CH3 adsorbed on bare α-Al2O3(0001), coverage 0.73 per nm², intact by r2SCAN+rVV10 (remark: not checked against measurements) -> E_ads (negative for stable adsorption) -0.67 eV
atomic Cl adsorbed on bare Pd(111), coverage 0.95 per nm² by rev-vdW-DF2 (remark: the same calculation in r2SCAN+rVV10 missed its lab check) -> E_ads (negative for stable adsorption) -3.26 eV, Ead referenced to 0.5 Cl2 -1.84 eV
O2 adsorbed on fluorinated β-Ga2O3(010) with 2.9 terminal and 8.7 bridging F per nm², coverage 0.73 per nm², intact by rev-vdW-DF2//r2SCAN+rVV10 (remark: not checked against measurements; the surface is metastable, as it has a lower form) -> E_ads (negative for stable adsorption) -0.19 eV
SiMe2(NMe2)2 adsorbed on bare TiN(100), coverage 0.86 per nm², intact by rev-vdW-DF2 (remark: the same calculation in r2SCAN+rVV10 missed its lab check) -> E_ads (negative for stable adsorption) -1.18 eV
PCl3 on H-covered Ru(0001) (θ_H = 1 ML, fcc hollows), coverage 0.99 per nm², intact by r2SCAN+rVV10 (remark: not checked against measurements) -> E_ads (negative for stable adsorption) -0.80 eV
N2O adsorbed on fluorinated rutile TiO2(110) with 5.2 terminal and 5.2 bridging F per nm², coverage 0.87 per nm², intact by r2SCAN+rVV10 (remark: not checked against measurements; depends on the slab's thickness; the surface is metastable, as it has a lower form) -> E_ads (negative for stable adsorption) -0.23 eV
BuNH2 adsorbed on dried amorphous SiO2, with strained, exposed Si and 1.4 free OH per nm², coverage 0.69 per nm², intact by HSE06-D3//r2SCAN+rVV10 (remark: the same calculation in r2SCAN+rVV10 missed its lab check; one small patch, and a learned potential made the glass; the surface is metastable, as it has a lower form) -> E_ads (negative for stable adsorption) -2.14 eV
SiH2(NEt2)2 adsorbed on a free monolayer of MoS2, with one top S in 16 missing, coverage 0.72 per nm², intact by HSE06-D3//r2SCAN+rVV10 (remark: not checked against measurements; the gap nearly closes, so it's sensitive to the cell and method) -> E_ads (negative for stable adsorption) -1.03 eV
OH on substrate-free monolayer h-BN, coverage 0.74 per nm², intact by HSE06-D3//r2SCAN+rVV10 (remark: not checked against measurements) -> E_ads (negative for stable adsorption) -0.26 eV
SO2 adsorbed on the fluorinated m-HfO2(-111) surface with a surface F density of 18.3 nm⁻², coverage 0.76 per nm², intact by rev-vdW-DF2//r2SCAN+rVV10 (remark: not checked against measurements; the surface is metastable, as it has a lower form; a bond of the surface opens) -> E_ads (negative for stable adsorption) -0.50 eV
adsorbed Al(Me-amd)(C2H5)2 on RhAl(110) with Al/Rh termination, Me-amd: N,N'-dimethylacetamidinate by r2SCAN+rVV10//rev-vdW-DF2 (remark: the same calculation in rev-vdW-DF2 missed its lab check) -> adsorption energy (negative values indicate binding) -2.04 eV, reaction energy to form it from solid aluminum and gaseous CH4, NH3 and H2 4.97 eV
C2H5 adsorbed on bare Cu(111), coverage 1.14 per nm², intact by rev-vdW-DF2 (remark: the same calculation in r2SCAN+rVV10 missed its lab check) -> E_ads (negative for stable adsorption) -1.33 eV
CH3I(ads) on Mo(110) by RPBE//rev-vdW-DF2 (remark: the same calculation in rev-vdW-DF2 missed its lab check) -> adsorption energy (negative values indicate binding) -0.58 eV, formation energy E_f with respect to gaseous CH4, HI and H2 0.16 eV
SiH2Cl2(ads) on β-Si3N4(0001), surface termination 6.0 NH2/nm² + 6.0 NH/nm², coverage 0.67 per nm², intact by ωB97M-V//r2SCAN+rVV10 (remark: not checked against measurements) -> E_ads (negative for stable adsorption) -0.65 eV
GaMe3 adsorbed on Si(110), with one H on each top Si atom, coverage 0.80 per nm², intact by ωB97M-V//r2SCAN+rVV10 (remark: not checked against measurements) -> E_ads (negative for stable adsorption) -0.46 eV
IrF4/IrAl(110) with mixed Al/Ir termination by rev-vdW-DF2 (remark: this method missed its lab check) -> adsorption energy (negative values indicate binding) -5.01 eV, formation energy relative to Ir(s), HF(g) and H2(g) -0.23 eV
CpH adsorbed on Si-terminated ZrSi2(021) (axes c < a < b) by optB88-vdW//rev-vdW-DF2 (remark: the same calculation in rev-vdW-DF2 missed its lab check) -> adsorption energy (negative values indicate binding) -1.44 eV, energy of formation from CH4(g) and H2(g) 4.53 eV
W(CO)6 adsorbed on hydroxylated bixbyite Y2O3(111), with 3.1 bridging OH per nm², coverage 0.52 per nm², intact by rev-vdW-DF2//r2SCAN+rVV10 (remark: not checked against measurements) -> E_ads (negative for stable adsorption) -1.28 eV
H2S on an initially clean (100) surface of MgO, coverage 0.71 per nm², intact by RPBE-D3//r2SCAN+rVV10 (remark: not checked against measurements; at best metastable, as a reacted form is lower in r2SCAN+rVV10) -> E_ads (negative for stable adsorption) -0.41 eV
HBr adsorbed on Si-terminated hexagonal MoSi2(10-11) by r2SCAN+rVV10//rev-vdW-DF2 (remark: the same calculation in rev-vdW-DF2 missed its lab check) -> adsorption energy (negative values indicate binding) -0.30 eV
Al(N(CH3)2)(CH3)2* on Al-terminated Al3Ta(110) by optB88-vdW//rev-vdW-DF2 (remark: the same calculation in rev-vdW-DF2 missed its lab check; some starts fell apart, so it may be short-lived) -> adsorption energy (negative values indicate binding) -1.95 eV, reaction energy to form it from solid aluminum and gaseous CH4, NH3 and H2 0.66 eV
CH4 adsorbed on Si0.5Ge0.5(100)-(2×1), with one H on each dimer atom, coverage 0.82 per nm², intact by rev-vdW-DF2//r2SCAN+rVV10 (remark: not checked against measurements; one random arrangement of the alloy) -> E_ads (negative for stable adsorption) -0.13 eV
AlMe3 adsorbed on GaN(10-10), with one NH2 on each top Ga and one H on each top N, coverage 1.01 per nm², intact by RPBE-D3//r2SCAN+rVV10 (remark: not checked against measurements; counts from the monomer, though the vapour can be largely dimers) -> E_ads (negative for stable adsorption) -1.39 eV
clean alpha-phase MoO3(010) substrate after H2O adsorption, coverage 0.77 per nm², intact by rev-vdW-DF2//r2SCAN+rVV10 -> E_ads (negative for stable adsorption) -0.25 eV